{"compound": "MoP", "space_group": "P-6m2", "method": "rev-vdW-DF2", "d_min(Mo-Mo) [angstrom]": 3.196, "minimum Mo-P distance [angstrom]": 2.457, "d_min(P-P) [angstrom]": 3.196}
{"compound": "Σ11 (332)[1-10] symmetric tilt grain boundary in bcc Mo", "method": "r²SCAN", "min. Mo-Mo interatomic distance, d_min [angstrom]": 2.53}